First-principles data

AsTeO5 [C2/c, monoclinic] | r2SCAN meta-GGA | average net Bader charge per As atom: 2.84 e | average net Bader charge per Te atom: 3.01 e | average net Bader charge per O atom: -1.17 e